NZr₄ [Cmmm, No. 65] | TPSS | D(E) averaged from about 0.2 eV below to about 0.2 eV above E_F 0.693 states/eV per atom
MoP₃TaW [Cm, No. 8] | SCAN | D(E) averaged from about 0.2 eV below to about 0.2 eV above E_F 0.482 states/eV per atom
L12 Ni₃Pt | LDA | D(E) averaged from about 0.2 eV below to about 0.2 eV above E_F 1.688 states/eV per atom | average band velocity magnitude at E_F 2.501 10⁵ m/s | spin polarization near E_F -52.25 % | maximum local spin moment 0.605 μ_B
AuPtTi₂ [Cmmm, No. 65] | revTPSS | D(E) averaged from about 0.2 eV below to about 0.2 eV above E_F 1.082 states/eV per atom | average band velocity magnitude at E_F 3.823 10⁵ m/s
Mo₃Nb₂Ta [Cmmm, No. 65] | r2SCAN | D(E) averaged from about 0.2 eV below to about 0.2 eV above E_F 0.665 states/eV per atom | orientationally averaged unscreened plasma frequency 7.690 eV | ρ_0λ averaged over transport directions 7.043 10⁻¹⁶ Ω m²
WMo8 [I4/mmm], +2.4% biaxial strain in the (100) plane | HSE06 | D(E) averaged from about 0.2 eV below to about 0.2 eV above E_F 0.435 states/eV per atom | strain energy E_s 32.59 meV/atom | average in-plane normal stress (+ tensile, − compressive) 13.55 GPa
C₂Mo₃N₂Ti [P3̄m1, No. 164] | HSE06 | D(E) averaged from about 0.2 eV below to about 0.2 eV above E_F 0.285 states/eV per atom
NiAs-type PtSn [P63/mmc], +1.5% biaxial strain in the (0001) plane, other dimensions held | SG4 | D(E) averaged from about 0.2 eV below to about 0.2 eV above E_F 0.375 states/eV per atom | average band velocity magnitude at E_F 9.709 10⁵ m/s | strain energy E_s 9.172 meV/atom | average in-plane normal stress (+ tensile, − compressive) 4.587 GPa
Se₄W [P4/mcc, No. 124] | SCAN (remark: doubtful) | D(E) averaged from about 0.2 eV below to about 0.2 eV above E_F 0.462 states/eV per atom
AsIn₃Sb₂ [P3̄m1, No. 164] | HSE06 | D(E) averaged from about 0.2 eV below to about 0.2 eV above E_F 0.443 states/eV per atom
MgOSr₃ [Pm3̄m, No. 221] | LDA+SOC | D(E) averaged from about 0.2 eV below to about 0.2 eV above E_F 0.773 states/eV per atom
TiCoAl [I4mm], -1.5% uniaxial strain along [001] | WC | D(E) averaged from about 0.2 eV below to about 0.2 eV above E_F 0.973 states/eV per atom | average band velocity magnitude at E_F 2.195 10⁵ m/s
Cd₂Zn [Fm3̄m, No. 225], using the ZnSn₂ cell parameters | optB88-vdW (remark: doubtful) | D(E) averaged from about 0.2 eV below to about 0.2 eV above E_F 0.427 states/eV per atom | average band velocity magnitude at E_F 10.97 10⁵ m/s
CCu₂ [Fm3̄m, No. 225] | r2SCAN | D(E) averaged from about 0.2 eV below to about 0.2 eV above E_F 0.482 states/eV per atom | average band velocity magnitude at E_F 6.957 10⁵ m/s
HMg₂P [R3̄m, No. 166] | HSE06 | D(E) averaged from about 0.2 eV below to about 0.2 eV above E_F 0.017 states/eV per atom | C11 105.8 GPa | C12 62.04 GPa | C13 61.88 GPa | C33 61.70 GPa | C44 80.92 GPa
AgY₄Zn [P4/mmm, No. 123] | WC | D(E) averaged from about 0.2 eV below to about 0.2 eV above E_F 1.405 states/eV per atom
211 MAX phase vanadium aluminium carbide, under uniaxial strain of -3% in the [112̄0] direction | SOGGA | D(E) averaged from about 0.2 eV below to about 0.2 eV above E_F 0.534 states/eV per atom | strain energy E_s 11.66 meV/atom | uniaxial stress (tension positive) -10.54 GPa
CuMn₂O₆Sn [R3, No. 146] | r2SCAN | D(E) averaged from about 0.2 eV below to about 0.2 eV above E_F 0.494 states/eV per atom | spin polarization near E_F 100 % | maximum local spin moment 3.707 μ_B
AgCaLaMg [F4̄3m, No. 216] | HSE06 | D(E) averaged from about 0.2 eV below to about 0.2 eV above E_F 0.639 states/eV per atom | average band velocity magnitude at E_F 4.364 10⁵ m/s
CuNi₂PdSc₄ [R3̄m, No. 166], shear strain of +1.5% between the [0001] and [11̄00] directions | rev-vdW-DF2 | D(E) averaged from about 0.2 eV below to about 0.2 eV above E_F 0.683 states/eV per atom
AlMo₂N₄Ti [P3m1, No. 156] | HISS+SOC | D(E) averaged from about 0.2 eV below to about 0.2 eV above E_F 0.233 states/eV per atom
AgO₂Sr [P4/mmm, No. 123], under uniaxial strain of -0.8% in the [001] direction | BEEF-vdW | D(E) averaged from about 0.2 eV below to about 0.2 eV above E_F 0.174 states/eV per atom | average band velocity magnitude at E_F 7.526 10⁵ m/s | strain energy E_s 0.480 meV/atom | uniaxial stress (tension positive) -1.004 GPa
B₂Co₂Mg [I4/mmm, No. 139] | HSE06 | D(E) averaged from about 0.2 eV below to about 0.2 eV above E_F 0.142 states/eV per atom
CsCl-type rhodium aluminide, (110) plane strained biaxially by -3% | GW (G0W0 from PBEsol) | D(E) averaged from about 0.2 eV below to about 0.2 eV above E_F 0.239 states/eV per atom | average band velocity magnitude at E_F 5.541 10⁵ m/s
TiAl3-type Ni₃Ta, (100) plane strained biaxially by +1.2% | r2SCAN+SOC | D(E) averaged from about 0.2 eV below to about 0.2 eV above E_F 0.373 states/eV per atom | average band velocity magnitude at E_F 4.407 10⁵ m/s | strain energy E_s 2.944 meV/atom | average in-plane normal stress (+ tensile, − compressive) 3.216 GPa
Au₂ScSn [P4/mmm, No. 123] | SCAN | D(E) averaged from about 0.2 eV below to about 0.2 eV above E_F 0.473 states/eV per atom | average band velocity magnitude at E_F 7.590 10⁵ m/s
Zr4AgGa [I422], -0.8% uniaxial strain along [100] | mBEEF | D(E) averaged from about 0.2 eV below to about 0.2 eV above E_F 1.123 states/eV per atom
Nb2VAu2 [I4/mmm] | LAK | D(E) averaged from about 0.2 eV below to about 0.2 eV above E_F 0.765 states/eV per atom
Al₄AuCu [I422, No. 97], using the Mg₄AuCu cell parameters | SOGGA11 (remark: doubtful) | D(E) averaged from about 0.2 eV below to about 0.2 eV above E_F 0.429 states/eV per atom
Cl₂F₂KNi [P4/mmm, No. 123] | PBEsol+U | D(E) averaged from about 0.2 eV below to about 0.2 eV above E_F 0.186 states/eV per atom
AuLiNb [Cmme, No. 67] | rMS-RPBEl | D(E) averaged from about 0.2 eV below to about 0.2 eV above E_F 0.468 states/eV per atom
Sr2Ni2Ru2Si3Ge [C2], +0.75% biaxial strain in the (001) plane | HSE12s+SOC | D(E) averaged from about 0.2 eV below to about 0.2 eV above E_F 0.242 states/eV per atom | strain energy E_s 1.188 meV/atom | average in-plane normal stress (+ tensile, − compressive) 1.402 GPa